crystal	symmetry	system	method	result
ordered Cd₀.₅Zn₀.₅O	P4/mmm	at 1 GPa	r²SCAN+rVV10	density of states within about 0.2 eV of the Fermi level 0.068 states/eV per atom
AlCu	P4/mmm	-	WC	density of states within about 0.2 eV of the Fermi level 0.341 states/eV per atom; mean Fermi velocity 9.636 10⁵ m/s